First-principles data

When Na3Cl2Br [I4/mmm] (+2% biaxial strain in the (110) plane) is calculated with PW91, the softest optical mode frequency at q = 0 (negative if unstable) is 59.75 1/cm.